a free-standing ZrO2 slab (parent phase: polar orthorhombic Pca21, orientation: (101), cation layers: 8) (polar axis along c, under -1.5% biaxial strain, clean surfaces) was studied in one-shot HSE06 on r²SCAN+rVV10 orbitals and geometries (remark: not checked against measurements), where its parent-crystal energy at the film's strain, referenced to the bulk monoclinic P21/c phase at zero strain equals 78.3 meV per cation.